Computed values

formula & system & functional & remark & result \\
\hline
a-In–Ga–Zn–O with cation ratio In:Ga:Zn = 3:2:1 & metal atom (of those within 4 Å) whose 1s level changes most at interstitial H (charge +1) & HSE06 on r²SCAN geometries & such values missed their lab check; a learned potential made the glass; some sites include a lasting rearrangement of the glass & size of the quadrupole coupling C_Q of ⁷¹Ga (highest of 16 sites where that is Ga) 30.1 MHz; scatter (1σ) of the size of the quadrupole coupling C_Q of ⁷¹Ga (over 16 sites where that is Ga) 5.5 MHz; size of the quadrupole coupling C_Q of ⁷¹Ga (mean over the 12 sites where it's bonded to 4 O) 20.4 MHz; size of the quadrupole coupling C_Q of ⁷¹Ga (mean over the 4 sites where it's bonded to 5 O) 18.5 MHz \\
InGaZnO$_{4}$ quenched into the amorphous state at 270 K ps⁻¹ & metal atom (of those within 4 Å) whose 1s level changes most at interstitial H (charge +1) & LAK on r²SCAN geometries & such values missed their lab check; a learned potential made the glass; some sites include a lasting rearrangement of the glass & size of the quadrupole coupling C_Q of ⁷¹Ga (mean over 14 sites where that is Ga) 16.7 MHz; size of the quadrupole coupling C_Q of ⁷¹Ga (lowest of 14 sites where that is Ga) 6.3 MHz; size of the quadrupole coupling C_Q of ⁷¹Ga (highest of 14 sites where that is Ga) 28.6 MHz; scatter (1σ) of the size of the quadrupole coupling C_Q of ⁷¹Ga (over 14 sites where that is Ga) 6.8 MHz; size of the quadrupole coupling C_Q of ⁷¹Ga (mean over the 10 sites where it's bonded to 4 O) 16.6 MHz; size of the quadrupole coupling C_Q of ⁷¹Ga (mean over the 4 sites where it's bonded to 5 O) 16.9 MHz \\
a-In–Ga–Zn–O with cation ratio In:Ga:Zn = 2:1:1 & metal atom (of those within 4 Å) whose 1s level changes most at an O vacancy (charge +2) & LAK on r²SCAN geometries & such values missed their lab check; a learned potential made the glass; most sites include a lasting rearrangement of the glass & size of the quadrupole coupling C_Q of ⁷¹Ga (mean over 5 sites where that is Ga) 25.7 MHz; size of the quadrupole coupling C_Q of ⁷¹Ga (lowest of 5 sites where that is Ga) 12.1 MHz; size of the quadrupole coupling C_Q of ⁷¹Ga (highest of 5 sites where that is Ga) 39.7 MHz; scatter (1σ) of the size of the quadrupole coupling C_Q of ⁷¹Ga (over 5 sites where that is Ga) 12.5 MHz \\
a-In–Ga–Zn–O with cation ratio In:Ga:Zn = 1:3:2 & metal atom (of those within 4 Å) whose 1s level changes most at interstitial H (charge +1) & HSE06 on r²SCAN geometries & such values missed their lab check; a learned potential made the glass; some sites include a lasting rearrangement of the glass & size of the quadrupole coupling C_Q of ⁷¹Ga (highest of 15 sites where that is Ga) 36.7 MHz; scatter (1σ) of the size of the quadrupole coupling C_Q of ⁷¹Ga (over 15 sites where that is Ga) 8.1 MHz \\
amorphous In-Ga-Zn oxide (In:Ga:Zn = 2:1:3) & nearest metal to an H on metal at an O vacancy holding one H (charge +1) & HSE06 on r²SCAN geometries & such values missed their lab check; a learned potential made the glass & size of the quadrupole coupling C_Q of ⁷¹Ga (mean over 4 sites where that is Ga) 17.8 MHz; size of the quadrupole coupling C_Q of ⁷¹Ga (lowest of 4 sites where that is Ga) 10.0 MHz; size of the quadrupole coupling C_Q of ⁷¹Ga (highest of 4 sites where that is Ga) 28.6 MHz; scatter (1σ) of the size of the quadrupole coupling C_Q of ⁷¹Ga (over 4 sites where that is Ga) 8.0 MHz \\
amorphous Ga2O3 & metal atom (of those within 4 Å) whose 1s level changes most at an O vacancy (charge +2) & LAK on r²SCAN geometries & such values missed their lab check; a learned potential made the glass; some sites aren't minima in HSE06; some sites include a lasting rearrangement of the glass & size of the quadrupole coupling C_Q of ⁷¹Ga (mean over 39 sites where that is Ga) 24.1 MHz; size of the quadrupole coupling C_Q of ⁷¹Ga (lowest of 39 sites where that is Ga) 9.6 MHz; size of the quadrupole coupling C_Q of ⁷¹Ga (highest of 39 sites where that is Ga) 53.4 MHz; scatter (1σ) of the size of the quadrupole coupling C_Q of ⁷¹Ga (over 39 sites where that is Ga) 10.5 MHz; size of the quadrupole coupling C_Q of ⁷¹Ga (mean over the 24 sites where it's bonded to 4 O) 26.6 MHz; size of the quadrupole coupling C_Q of ⁷¹Ga (mean over the 14 sites where it's bonded to 5 O) 19.7 MHz \\
amorphous In-Ga oxide (In:Ga = 1:2) & nearest metal to an H on metal at an O vacancy holding one H (charge -1; with two electrons trapped on metals) & r2SCAN meta-GGA & such values missed their lab check; a learned potential made the glass; some sites may ionize in a larger cell; some sites aren't minima in HSE06; some sites include a lasting rearrangement of the glass; most sites are probably less stable than at charge +1 & size of the quadrupole coupling C_Q of ⁷¹Ga (mean over 21 sites where that is Ga) 25.0 MHz; size of the quadrupole coupling C_Q of ⁷¹Ga (lowest of 21 sites where that is Ga) 8.1 MHz; size of the quadrupole coupling C_Q of ⁷¹Ga (highest of 21 sites where that is Ga) 38.8 MHz; scatter (1σ) of the size of the quadrupole coupling C_Q of ⁷¹Ga (over 21 sites where that is Ga) 8.3 MHz; size of the quadrupole coupling C_Q of ⁷¹Ga (mean over the 12 sites where it's bonded to 3 O and 1 H) 24.6 MHz; size of the quadrupole coupling C_Q of ⁷¹Ga (mean over the 9 sites where it's bonded to 4 O and 1 H) 25.5 MHz \\
amorphous oxide of In and Ga in the atomic ratio 1:1 & nearest metal to an H on metal at an O vacancy holding two H (charge +2) & LAK on r²SCAN geometries & such values missed their lab check; a learned potential made the glass; some sites aren't minima in HSE06 & size of the quadrupole coupling C_Q of ⁷¹Ga (mean over 7 sites where that is Ga) 18.8 MHz; size of the quadrupole coupling C_Q of ⁷¹Ga (lowest of 7 sites where that is Ga) 9.6 MHz; size of the quadrupole coupling C_Q of ⁷¹Ga (highest of 7 sites where that is Ga) 26.2 MHz; scatter (1σ) of the size of the quadrupole coupling C_Q of ⁷¹Ga (over 7 sites where that is Ga) 6.3 MHz \\
amorphous oxide of Ga and Zn in the atomic ratio 1:1 & metal with a share of the trapped electrons at an O vacancy holding one H (charge -1; with two electrons trapped on metals) & r2SCAN meta-GGA & such values missed their lab check; a learned potential made the glass; some sites include a lasting rearrangement of the glass & size of the quadrupole coupling C_Q of ⁷¹Ga (mean over 29 sites where that is Ga) 25.3 MHz; size of the quadrupole coupling C_Q of ⁷¹Ga (lowest of 29 sites where that is Ga) 12.7 MHz; size of the quadrupole coupling C_Q of ⁷¹Ga (highest of 29 sites where that is Ga) 50.5 MHz; scatter (1σ) of the size of the quadrupole coupling C_Q of ⁷¹Ga (over 29 sites where that is Ga) 7.9 MHz; size of the quadrupole coupling C_Q of ⁷¹Ga (mean over the 6 sites where it's bonded to 2 O and 1 H) 26.1 MHz; size of the quadrupole coupling C_Q of ⁷¹Ga (mean over the 21 sites where it's bonded to 3 O) 25.2 MHz \\
amorphous In-Ga oxide (In:Ga = 1:5) & metal atom (of those within 4 Å) whose 1s level changes most at interstitial H (charge +1) & LAK on r²SCAN geometries & such values missed their lab check; a learned potential made the glass; some sites include a lasting rearrangement of the glass & size of the quadrupole coupling C_Q of ⁷¹Ga (mean over 24 sites where that is Ga) 19.1 MHz; size of the quadrupole coupling C_Q of ⁷¹Ga (lowest of 24 sites where that is Ga) 3.4 MHz; size of the quadrupole coupling C_Q of ⁷¹Ga (highest of 24 sites where that is Ga) 31.0 MHz; scatter (1σ) of the size of the quadrupole coupling C_Q of ⁷¹Ga (over 24 sites where that is Ga) 6.8 MHz; size of the quadrupole coupling C_Q of ⁷¹Ga (mean over the 16 sites where it's bonded to 4 O) 18.9 MHz; size of the quadrupole coupling C_Q of ⁷¹Ga (mean over the 6 sites where it's bonded to 5 O) 17.0 MHz \\
amorphous oxide of In and Ga in the atomic ratio 2:1 & metal with a share of the trapped electrons at an O vacancy holding one H (charge -1; with two electrons trapped on metals) & LAK on r²SCAN geometries & such values missed their lab check; a learned potential made the glass; most sites may ionize in a larger cell; some sites aren't minima in HSE06; some sites include a lasting rearrangement of the glass; most sites are probably less stable than at charge +1 & size of the quadrupole coupling C_Q of ⁷¹Ga (mean over 16 sites where that is Ga) 18.6 MHz; size of the quadrupole coupling C_Q of ⁷¹Ga (lowest of 16 sites where that is Ga) 9.9 MHz; size of the quadrupole coupling C_Q of ⁷¹Ga (highest of 16 sites where that is Ga) 31.1 MHz; scatter (1σ) of the size of the quadrupole coupling C_Q of ⁷¹Ga (over 16 sites where that is Ga) 5.7 MHz; size of the quadrupole coupling C_Q of ⁷¹Ga (mean over the 11 sites where it's bonded to 3 O) 19.2 MHz; size of the quadrupole coupling C_Q of ⁷¹Ga (mean over the 4 sites where it's bonded to 4 O) 18.1 MHz \\